Calculated properties

trigonal WPtS₃Se (P3m1) by DFT-LDA -> density of states within about 0.2 eV of the Fermi energy 0.159 states/eV per atom